[HSE06 + transition-state theory with r2SCAN prefactors] H interstitial in low-density amorphous InGaZnO4 (4.75 g/cm³), structure 1, 168 atoms per cell (remark: a learned potential made the glass; the activation energy is too high, to judge by measurements): log D (base 10, D in cm²/s) at 100 °C with E_F pinned at the CBM and trapping in the -1 charge state = -15.7